Computed values

With RPBE, we obtain for Co8Ir in I4/mmm (pH: 0) a potential for electrochemical adsorption of H from DFT-RPBE of 0.21 V and an electrosorption valency of H (RPBE) of 1.

With DD-r2SCANH with spin-orbit coupling, we obtain for In2(CN2)3 in R-3c a lowest direct band-to-band transition energy minus band gap in DD-r2SCANH of 0.00 eV.